Computed values

| Compound | Symmetry | Case | Functional | Remark | Result |
|---|---|---|---|---|---|
| MnFe2F8 | I-42m | (101) surface, 8.7 Å film | PBEsol | not the ground state | density of states within about 0.2 eV of the Fermi level 0.658 states/eV per atom; spin polarisation near the Fermi level -42.31 %; largest spin moment on one atom 3.758 μB |
| BiIn3Sb2Te9 | P1 | neutral Bi-on-In antisite (BiIn) (site 3 of 3), calculated in a cell of 30 atoms | HISS+SOC | - | computed widest gap near the Fermi level 0.327 eV; computed gap between filled and empty levels 0.327 eV |
| Ir3NiSi2 | P-4m2 | neutral Ir-on-Si antisite (IrSi), calculated in a cell of 24 atoms | r2SCAN-L | - | density of states within about 0.4 eV of the Fermi level 0.645 states/eV per atom |
| Mn4IrCoSi2 | P-4m2 | Fe-for-Ir substitution (FeIr), substitution level 1/4 | PBEsol+DMFT | - | largest lasting moment of a d shell in the paramagnet 2.710 μB; largest instantaneous moment of a d shell 3.046 μB |